Simulation summary

t-HfO2(100) (space group P42/nmc) between Ta-terminated TaN(111) electrodes in short circuit, 8 cation planes thick, clamped to the polar phase's lattice, pseudocubic indices, fourfold axis in the plane along the polar phase's long axis, rock-salt TaN strained to fit the film, abrupt single-domain model
functional: PBEsol on r2SCAN+rVV10 geometries
remark: the same calculation in HSE06 missed its lab check; an electrode reconstructed
Schottky barrier for electrons, averaged over the two electrodes: 0.69 eV
two-interface average hole barrier Φ_h: 3.90 eV

monoclinic P21/c HfO2 (001) film sandwiched between short-circuited Ir(110) electrodes, 8 cation planes thick, clamped to the polar phase's lattice, twofold axis a along the polar phase's long axis, fcc Ir strained to fit the film, abrupt single-domain model
functional: LDA on r2SCAN+rVV10 geometries
remark: the same calculation in HSE06 missed its lab check
Schottky barrier for electrons, averaged over the two electrodes: 1.75 eV
two-interface average hole barrier Φ_h: 2.24 eV